| formula | case | method | remark | infrared intensity I_⊥ (per cell, field perpendicular to the surface plane) [km/mol] |
|---|---|---|---|---|
| α-cristobalite SiO2(101) with 4.9 single silanols per nm² | band of the rock of CH3 bonded to C (mixed with the rock of CH2 bonded to C and O; the 3rd highest in wavenumber of 3 such; 3 modes per cell) at the reacting site after the step O-H* + Hf(OEt)4 → O-Hf(OEt)3* + EtOH, 1.6 nm² cell | PBEsol | not checked against measurements; the product may have lower forms | 0.5 |